Q: What does DFT (PBE) give for ordered GaP0.5As0.5 (Pmn21)?
A: The lattice constant a is 3.965 Å, the lattice constant b is 6.868 Å, the lattice constant c is 6.528 Å, the density is 4.583 g/cm³, the mean distance to the nearest neighbour is 2.408 Å and the shortest distance between two atoms is 2.383 Å.

Task: estimate the DFT (PBEsol) result for an Au_Ni center in Co3Ni2Si10 (P-1) (on 1 of 4 sublattice sites) (remark: doubtful: it includes the strain energy of another functional's geometry).
Answer: substitution energy 2.20 eV

Task: estimate the DFT-LDA result for ordered Na0.5Li0.5Ta0.5Nb0.5O3 (R3) (remark: doubtful).
Answer: hole mass (harmonic mean over directions) 2.568 m_e

Q: What does DFT (PBE) give for LuF3 (P-3m1) (remark: doubtful)?
A: The calculated band gap is 6.62 eV.

Q: What does DFT-LDA give for a Ga_Si center (site 6 of 7) in NbSi7C8 (P3m1) (doped with 4.76% gallium)?
A: The density of states within about 0.4 eV of the Fermi level is 0.127 states/eV per atom.

Task: estimate the SevenNet-0 (machine-learned potential) result for the (0001) surface of TaGe2 (P6222) (t_film = 11.2 Å).
Answer: surface energy 1.11 J/m²

Task: estimate the DFT (PBEsol) result for Ge substituting for Si (next to 4 Mo, 2 Si and 4 W) in W2Mo3Si3 (C2/c) (1 in 12).
Answer: substitution energy 1.05 eV

Task: estimate the r2SCAN meta-GGA result for the (100) surface of TiTaSi2 (Immm) (t_film = 8.9 Å) (remark: doubtful: it includes the strain energy of another functional's geometry).
Answer: surface energy 2.13 J/m²